Simulation summary

Task: estimate the r2SCAN+rVV10 result for CoN6O12Tl3(111) surface in #202 (remark: about 1.0 eV more on a face of like energy).
Answer: semilocal electron affinity 3.82 eV and semilocal ionisation energy 5.43 eV

Task: estimate the r2SCAN+rVV10 result for S2SmTl(0001) surface in #166 (remark: 4f levels left out).
Answer: semilocal electron affinity 2.36 eV and semilocal ionisation energy 4.13 eV

Q: What does DFT (r2SCAN) give for the (310) surface of Bi2SiO5 in Cmc21 (remark: about 1.4 eV less on a face of like energy)?
A: The semilocal electron affinity is 3.47 eV and the semilocal ionisation energy is 6.77 eV.

Task: estimate the r2SCAN+rVV10 result for Ga2Mg2O5(010) surface in #46 (remark: about 0.5 eV less on a face of like energy).
Answer: semilocal electron affinity 4.44 eV and semilocal ionisation energy 7.15 eV

Q: What does r2SCAN+rVV10 give for Cd2CuGaTe4(110) surface in #121?
A: The semilocal electron affinity is 4.13 eV and the semilocal ionisation energy is 5.08 eV.

Task: estimate the r2SCAN+rVV10 result for F6RbSb(11-20) surface in #148.
Answer: semilocal electron affinity 4.09 eV and semilocal ionisation energy 10.34 eV

Q: What does DFT (r2SCAN) give for Bi4Ge3O12(110) surface in #220?
A: The semilocal electron affinity is 2.64 eV and the semilocal ionisation energy is 6.82 eV.

Task: estimate the r2SCAN+rVV10 result for O19Sr7W4(100) surface in #12 (remark: about 1.5 eV less on a face of like energy; the crystal distorts in a learned potential).
Answer: semilocal electron affinity 3.01 eV and semilocal ionisation energy 6.23 eV

Task: estimate the r2SCAN+rVV10 result for GaO6SbSr2(11-1) surface in #12 (remark: from the mean of two faces 2.1 eV apart; about 2.1 eV more on a face of like energy).
Answer: semilocal electron affinity 3.00 eV and semilocal ionisation energy 5.32 eV

Task: estimate the r2SCAN+rVV10 result for AsBCa3O3(10-12) surface in #194.
Answer: semilocal electron affinity 0.32 eV and semilocal ionisation energy 3.17 eV

Q: What does r2SCAN+rVV10 give for BiO2Tl(010) surface in #15?
A: The semilocal electron affinity is 3.17 eV and the semilocal ionisation energy is 4.70 eV.

Task: estimate the r2SCAN+rVV10 result for AgO8SbW2(010) surface in #12.
Answer: semilocal electron affinity 3.58 eV and semilocal ionisation energy 5.87 eV